Simulation summary

Within r²SCAN, an O atom (bonded to 3 In and 1 Zn; 3.45 Å from the defect) at interstitial H (charge +1; as a hydroxyl; nearest metals In at 2.5 Å, In at 2.7 Å, In at 2.7 Å, Ga at 2.7 Å and Ga at 2.8 Å) in amorphous form of InGaZnO₄ (remark: such values missed their lab check; a learned potential made the glass) is found to have a C_Q (e²qQ/h) of ¹⁷O of -3.03 MHz and a η (EFG) of 0.82.
Within r²SCAN, an O atom (neighbours Ga at 1.85 Å (which has 4 O), In at 2.16 Å (6 O), In at 2.16 Å (5 O); 2.09 Å from the defect) at an O vacancy (charge +2; the missing O was bonded to 2 In and 1 Ga; nearest metals In at 2.1 Å, In at 2.2 Å, Ga at 2.2 Å, In at 3.2 Å and In at 3.9 Å) in amorphous In-Ga-Zn-O (In:Ga:Zn = 4:1:1) (remark: such values missed their lab check; a learned potential made the glass) is found to have a C_Q (e²qQ/h) of ¹⁷O of 4.51 MHz and a η (EFG) of 0.36.
An O atom (bonded to 4 In; 3.37 Å from the defect) at interstitial H (charge +1; as a hydroxyl; nearest metals In at 2.6 Å, In at 2.8 Å, In at 2.9 Å, In at 3.2 Å and In at 3.3 Å) in amorphous form of In₂O₃ was studied in HSE06 on r2SCAN geometries (remark: such values missed their lab check; a learned potential made the glass), where its C_Q (e²qQ/h) of ¹⁷O equals -1.23 MHz.
An O atom (bonded to 4 In; 2.72 Å from the defect) at interstitial H (charge -1; as a hydroxyl; nearest metals Zn at 2.4 Å, In at 2.6 Å, In at 2.8 Å, In at 2.9 Å and In at 3.1 Å) in amorphous In-Ga-Zn-O (In:Ga:Zn = 5:1:6) was studied in LAK on r2SCAN geometries (remark: such values missed their lab check; a learned potential made the glass; metals trap two of the electrons, and in HSE06 such forms are almost never as stable as charge +1; includes a lasting rearrangement of the glass), where its C_Q (e²qQ/h) of ¹⁷O equals 2.45 MHz.
Within r²SCAN, an O atom (bonded to 2 In, 1 Ga and 1 Zn; 3.27 Å from the defect) at interstitial H (charge -1; as a hydroxyl; nearest metals Zn at 2.4 Å, Ga at 2.5 Å, Zn at 2.6 Å, Ga at 2.7 Å and Zn at 2.7 Å) in amorphous In-Ga-Zn oxide (In:Ga:Zn = 1:2:1) (remark: such values missed their lab check; a learned potential made the glass; it may ionize in a larger cell; metals trap two of the electrons, and in HSE06 such forms are almost never as stable as charge +1; the sign means little, as η is near 1) is found to have a C_Q (e²qQ/h) of ¹⁷O of 2.84 MHz and a η (EFG) of 0.95.
An O atom (bonded to 1 Ga and 2 Zn at 1.80 to 1.93 Å) (the 2nd highest in coupling of 3 such) in amorphous Ga-Zn mixed oxide with a molar Ga-to-Zn ratio of 2:1 (quenched, defect-free, sample ID 2) was studied in HSE06 on r2SCAN geometries (remark: such values missed their lab check; a learned potential made the glass), where its C_Q (e²qQ/h) of ¹⁷O equals 5.75 MHz.
An O atom (bonded to 3 In and 1 Zn at 2.07 to 2.30 Å) in amorphous In-Ga-Zn oxide (In:Ga:Zn = 3:1:2) (defect-free, quenched sample 3) was studied in LAK on r2SCAN geometries (remark: such values missed their lab check; a learned potential made the glass; the sign means little, as η is near 1), where its C_Q (e²qQ/h) of ¹⁷O equals -2.18 MHz.
Within LAK on r2SCAN geometries, an O atom (bonded to 1 In, 1 Ga and 2 Zn at 1.86 to 2.24 Å) in amorphous In-Ga-Zn-O (In:Ga:Zn = 4:2:3) (quenched, defect-free, sample ID 2) (remark: such values missed their lab check; a learned potential made the glass) is found to have a C_Q (e²qQ/h) of ¹⁷O of 3.38 MHz.
An O atom (bonded to 2 In, 1 Ga and 1 Zn; 3.51 Å from the defect) at an O vacancy (charge 0; the missing O was bonded to 3 In and 1 Zn; nearest metals Zn at 1.7 Å, In at 1.8 Å, In at 2.2 Å, In at 2.6 Å and Zn at 3.5 Å) in amorphous In-Ga-Zn-O (In:Ga:Zn = 2:1:1) was studied in HSE06 on r2SCAN geometries (remark: such values missed their lab check; a learned potential made the glass), where its C_Q (e²qQ/h) of ¹⁷O equals 2.54 MHz.
Within r²SCAN, an O atom (bonded to 3 Ga; 3.15 Å from the defect) at an O vacancy (charge 0; the missing O was bonded to 3 Ga; nearest metals Ga at 1.7 Å, Ga at 1.9 Å, Ga at 3.1 Å, Ga at 3.2 Å and Ga at 3.7 Å) in amorphous Ga2O3 (remark: such values missed their lab check; a learned potential made the glass; includes a lasting rearrangement of the glass) is found to have a C_Q (e²qQ/h) of ¹⁷O of 6.45 MHz and a η (EFG) of 0.48.
Within LAK on r2SCAN geometries, an O atom (bonded to 4 In; 2.89 Å from the defect) at interstitial H (charge +1; as a hydroxyl; nearest metals In at 2.4 Å, In at 2.5 Å, In at 2.6 Å, In at 2.8 Å and In at 3.3 Å) in amorphous In-Zn mixed oxide with a molar In-to-Zn ratio of 5:1 (remark: such values missed their lab check; a learned potential made the glass) is found to have a C_Q (e²qQ/h) of ¹⁷O of -1.23 MHz.
An O atom (bonded to 2 In, 1 Ga and 1 Zn; 3.74 Å from the defect) at an O vacancy holding one H (charge +1; as H on metal; the missing O was bonded to 1 In and 2 Ga; nearest metals Ga at 2.1 Å, Ga at 2.4 Å, In at 2.7 Å, Zn at 3.2 Å and Zn at 3.2 Å) in amorphous In-Ga-Zn-O (In:Ga:Zn = 2:1:2) was studied in HSE06 on r2SCAN geometries (remark: such values missed their lab check; a learned potential made the glass), where its C_Q (e²qQ/h) of ¹⁷O equals -2.96 MHz.
Within r2SCAN with semicore states, an O atom (bonded to 2 In and 2 Zn at 1.90 to 2.09 Å) in amorphous In-Zn mixed oxide with a molar In-to-Zn ratio of 1:2 (quenched, defect-free, sample ID 2) (remark: such values missed their lab check; a learned potential made the glass) is found to have a C_Q (e²qQ/h) of ¹⁷O of 2.26 MHz.
An O atom (bonded to 2 In and 2 Ga at 1.80 to 2.29 Å) in amorphous In-Ga-Zn-O (In:Ga:Zn = 2:2:1) (quenched, defect-free, sample ID 4) was studied in LAK on r2SCAN geometries (remark: such values missed their lab check; a learned potential made the glass), where its C_Q (e²qQ/h) of ¹⁷O equals -3.55 MHz.
Within r2SCAN with semicore states, an O atom (bonded to 2 In and 2 Ga at 1.97 to 2.22 Å) in amorphous In-Ga mixed oxide with a molar In-to-Ga ratio of 1:5 (quenched, defect-free, sample ID 2) (remark: such values missed their lab check; a learned potential made the glass) is found to have a C_Q (e²qQ/h) of ¹⁷O of 1.77 MHz.
An O atom (of a hydroxyl; neighbours In at 2.19 Å (which has 7 O), In at 2.29 Å (4 O), In at 2.43 Å (5 O); H at 1.000 Å; 1.0 Å from the defect) at interstitial H (charge -1; as a hydroxyl; nearest metals In at 2.5 Å, Zn at 2.6 Å, In at 2.7 Å, In at 2.9 Å and In at 2.9 Å) in amorphous In-Zn mixed oxide with a molar In-to-Zn ratio of 2:1 was studied in LAK on r2SCAN geometries (remark: such values missed their lab check; a learned potential made the glass; it may ionize in a larger cell; metals trap two of the electrons, and in HSE06 such forms are almost never as stable as charge +1; includes a lasting rearrangement of the glass), where its C_Q (e²qQ/h) of ¹⁷O equals -4.90 MHz and its η (EFG) equals 0.23.